compound & space group & functional & magnetic moment per atom [Bohr magnetons per atom] \\
\hline
Li$_{4}$RuO$_{5}$ & C2/c & DFT (r2SCAN) & 0.00 \\
MnAsO$_{4}$·H$_{2}$O & C2/c & r²SCAN+U & 0.00 \\
Na$_{8}$VP$_{4}$ & Fd$\bar{3}$m & DFT (r2SCAN) & 0.08 \\
CsRb$_{2}$GdF$_{6}$ & C2/m & DFT (r2SCAN) & 0.70 \\
Mn$_{5}$P & Cmmm & DFT (r2SCAN) & 0.43 \\
KV2Br6 & C2/m & r²SCAN+U+rVV10 & 0.56 \\
AcBeNpN$_{3}$ & P2$_{1}$/m & DFT (r2SCAN) & 0.00 \\
MnPtF$_{6}$ & R$\bar{3}$ & r²SCAN+U & 0.00 \\
KSr$_{3}$RhO$_{6}$ & R$\bar{3}$c & DFT (r2SCAN) & 0.00 \\
RbNaCuBr$_{4}$ & P$\bar{1}$ & r²SCAN+U+rVV10 & 0.00 \\
Cu$_{4}$CoS$_{4}$ & I$\bar{4}$2m & DFT (r2SCAN) & 0.00 \\
Cs$_{3}$NpSb$_{2}$Te$_{6}$ & C2/m & r²SCAN+rVV10 & 0.00 \\
Y2ScMg & P4mm & DFT (r2SCAN) & 0.01 \\
FeRh$_{2}$Ir$_{5}$ & I4/mmm & DFT (r2SCAN) & 0.00 \\
Sr$_{2}$ScZrO$_{6}$ & C2/m & DFT (r2SCAN) & 0.10 \\
Sc5AgIn4 & P4/mmm & DFT (r2SCAN) & 0.01 \\